DFT results

Within r2SCAN, Ti3AgN (Pm-3m, No. 221) is found to have a spectral position of the reflectivity minimum of 450 nm and a reflectivity at the dip wavelength of 45 %.
Within r2SCAN, YScPdAg (P4mm, No. 99) is found to have a spectral position of the reflectivity minimum of 410 nm and a reflectivity at the dip wavelength of 25 %.
Within r2SCAN, Sc2CoAl4Ge2 (I4/mmm, No. 139) is found to have a spectral position of the reflectivity minimum of 570 nm and a reflectivity at the dip wavelength of 44 %.
Within r2SCAN, Hf2RuIr (P4/mmm, No. 123) is found to have a spectral position of the reflectivity minimum of 510 nm and a reflectivity at the dip wavelength of 40 %.
Sr3Ca4Sn3N2 (Cmmm, No. 65) was studied in r2SCAN, where its spectral position of the reflectivity minimum equals 620 nm and its reflectivity at the dip wavelength equals 36 %.
CuZnSeS (R3m, No. 160) was studied in r2SCAN, where its spectral position of the reflectivity minimum equals 560 nm and its reflectivity at the dip wavelength equals 4 %.
Within r2SCAN+rVV10, Ba2Sn2S5 (C2/m, No. 12) is found to have a spectral position of the reflectivity minimum of 390 nm and a reflectivity at the dip wavelength of 20 %.
BaHfSe3 (C2221) was studied in r2SCAN+rVV10, where its spectral position of the reflectivity minimum equals 750 nm and its reflectivity at the dip wavelength equals 20 %.
Within r2SCAN, Sr2GaSn3 (Pmm2, No. 25) is found to have a spectral position of the reflectivity minimum of 720 nm and a reflectivity at the dip wavelength of 41 %.
La2Ni3ZnSn4 (P-4m2, No. 115) was studied in r2SCAN, where its spectral position of the reflectivity minimum equals 400 nm and its reflectivity at the dip wavelength equals 42 %.
Ca3Pa2ZrN6 (C2/m, No. 12) was studied in r2SCAN, where its spectral position of the reflectivity minimum equals 670 nm and its reflectivity at the dip wavelength equals 13 %.
Within r2SCAN, MoRh6Ga (P4/mmm, No. 123) is found to have a spectral position of the reflectivity minimum of 720 nm and a reflectivity at the dip wavelength of 67 %.
Within r2SCAN, MgRh7 (Fm-3m, No. 225) is found to have a spectral position of the reflectivity minimum of 390 nm and a reflectivity at the dip wavelength of 69 %.
Ca3PtIn5 (P-62m) was studied in r2SCAN, where its spectral position of the reflectivity minimum equals 400 nm and its reflectivity at the dip wavelength equals 48 %.
Ca6Ni2Sn (Immm, No. 71) was studied in r2SCAN, where its spectral position of the reflectivity minimum equals 540 nm and its reflectivity at the dip wavelength equals 48 %.
BaOs2Si2 (Fddd) was studied in r2SCAN, where its spectral position of the reflectivity minimum equals 690 nm and its reflectivity at the dip wavelength equals 38 %.
Within r2SCAN, Sc4Pd2CuIn (R-3m, No. 166) is found to have a spectral position of the reflectivity minimum of 440 nm and a reflectivity at the dip wavelength of 32 %.
Within r2SCAN, Ba3Zn4Ga2 (C2/m, No. 12) is found to have a spectral position of the reflectivity minimum of 460 nm and a reflectivity at the dip wavelength of 35 %.
Fe2TaGe (Fm-3m, No. 225) was studied in r2SCAN, where its spectral position of the reflectivity minimum equals 480 nm and its reflectivity at the dip wavelength equals 46 %.
Sc5SbTe4 (I4/m, No. 87) was studied in r2SCAN+rVV10, where its spectral position of the reflectivity minimum equals 720 nm and its reflectivity at the dip wavelength equals 21 %.
Within r2SCAN, Sc4Ru2RhGa (R-3m) is found to have a spectral position of the reflectivity minimum of 460 nm and a reflectivity at the dip wavelength of 38 %.
BaAuAl2Ge (I4mm) was studied in r2SCAN, where its spectral position of the reflectivity minimum equals 740 nm and its reflectivity at the dip wavelength equals 43 %.
Within r2SCAN, Mg3Cu4Al7 (C2/m, No. 12) is found to have a spectral position of the reflectivity minimum of 740 nm and a reflectivity at the dip wavelength of 71 %.
La3RhGa3Ge2 (P-62m, No. 189) was studied in r2SCAN, where its spectral position of the reflectivity minimum equals 480 nm and its reflectivity at the dip wavelength equals 51 %.